First-principles data

Al5P3Sb2 in R3m
functional: r²SCAN
CBM effective mass: 0.35 m_e

Ti₂Pb in P6₃/mmc
functional: r²SCAN
lowest optical phonon frequency at Γ (imaginary shown as negative): 49.33 cm-1

SrLiAuGeS₂Se₂ in P1
functional: HISS
bulk modulus: 34 GPa

hexagonal close-packed Ru, uniaxial strain ε = +1% along [1-100]
functional: PBEsol
remark: doubtful: the k-mesh, or the interpolation on it, may be too coarse
lowest optical phonon frequency at Γ (imaginary shown as negative): 198.4 cm-1